{"compound": "hexagonal InAgGd", "space_group": "P-62m", "method": "r²SCAN", "E_f [eV atom⁻¹]": -0.47}
{"compound": "trigonal Bi2EuSrLi2", "space_group": "P-3m1", "method": "r²SCAN", "E_f [eV atom⁻¹]": -0.97}
{"compound": "trigonal ordered Hf0.5Zr0.5I3", "space_group": "P31m", "method": "r2SCAN+rVV10", "E_f [eV atom⁻¹]": -1.06}
{"compound": "orthorhombic HgNa3F5", "space_group": "Cmmm", "method": "r²SCAN", "E_f [eV atom⁻¹]": -2.45}
{"compound": "cubic PdScAs", "space_group": "F-43m", "method": "r²SCAN", "E_f [eV atom⁻¹]": -1.14}
{"compound": "trigonal HfBe2S4", "space_group": "P-3m1", "method": "r2SCAN+rVV10", "E_f [eV atom⁻¹]": -1.39}
{"compound": "Ba4CoOS4", "space_group": "P4/nmm", "method": "r²SCAN", "E_f [eV atom⁻¹]": -2.08}
{"compound": "vacancy-ordered double perovskite Cs2SnBr6", "space_group": "Fm-3m", "method": "vdW-DF3-opt2", "E_f [eV atom⁻¹]": -1.29}
{"compound": "CsMnTe2", "space_group": "I-42d", "method": "GGA-PBE", "E_f [eV atom⁻¹]": -0.49}
{"compound": "hexagonal Cr3MnN4", "space_group": "P-6m2", "system": "NM calculation", "method": "GGA-PBE", "E_f [eV atom⁻¹]": -0.40}
{"compound": "tetragonal YLiCs2Sb2", "space_group": "P42/nmc", "method": "r²SCAN", "E_f [eV atom⁻¹]": -0.91}
{"compound": "K2NaCoF6", "space_group": "Fm-3m", "system": "no spin", "method": "r2SCAN+U", "E_f [eV atom⁻¹]": -2.77}
{"compound": "tetragonal copper thiophosphate", "space_group": "I-42m", "method": "r²SCAN", "E_f [eV atom⁻¹]": -0.36}
{"compound": "monoclinic Ni4La2B5", "space_group": "C2/m", "system": "NM calculation", "method": "GGA-PBE", "E_f [eV atom⁻¹]": -0.40}
{"compound": "hexagonal Pt7Rh2B", "space_group": "P-6m2", "method": "r²SCAN", "E_f [eV atom⁻¹]": -0.09}
{"compound": "orthorhombic NiLa2O3F2", "space_group": "Cccm", "method": "GGA-PBE", "E_f [eV atom⁻¹]": -2.92}
{"compound": "Fr4SnTe2Se", "space_group": "Cm", "method": "r2SCAN+rVV10", "E_f [eV atom⁻¹]": -1.03}
{"compound": "rhombohedral Al3Ho", "space_group": "R-3m", "method": "GGA-PBE", "E_f [eV atom⁻¹]": -0.42}
{"compound": "hexagonal Pt2RbS2", "space_group": "P-6m2", "method": "HSEsol", "E_f [eV atom⁻¹]": -0.70}
{"compound": "tetragonal ZnCu2Ni", "space_group": "I-4m2", "method": "r²SCAN", "E_f [eV atom⁻¹]": -0.10}
{"compound": "BaNi2O4", "space_group": "P6322", "method": "r2SCAN+U", "E_f [eV atom⁻¹]": -1.47}
{"compound": "tetragonal PbTiO3", "space_group": "P4mm", "method": "HSE", "E_f [eV atom⁻¹]": -2.38, "observed": "formation enthalpy = -1195 kJ/mol (298 K)"}
{"compound": "trigonal HfZnTeO6", "space_group": "P-31c", "method": "r2SCANh", "E_f [eV atom⁻¹]": -2.12}
{"compound": "rhombohedral Al2YLaO6", "space_group": "R32", "method": "r²SCAN", "E_f [eV atom⁻¹]": -3.60}